First-principles data

According to LDA, ordered Sc0.5In0.5N (C2/m) has a hole effective mass (harmonic mean over directions) of 0.709 m_0, a polycrystalline shear modulus in the Voigt-Reuss-Hill approximation of 119.7 GPa and a Young's modulus (Voigt–Reuss–Hill average) of 301.5 GPa. According to GGA-PBE, a neutral Cr vacancy in Sr2CrVO6 (Fm-3m) (40-atom cell) has a total spin magnetic moment of the cell of 6.002 μ_B and a maximum spin magnetic moment on a single atom of 1.778 μ_B. According to GGA-PBE, ordered GaP0.5As0.5 (11-20) (P3m1) (3.9 Å film) has an ionization potential of 5.65 eV. At the GGA-PBE level, Tl9Sb2AsS9 (P3m1) shows an excess enthalpy over a mechanical mixture of R3m Tl3AsS3 and R3m Tl3SbS3 of 1.006 meV/atom.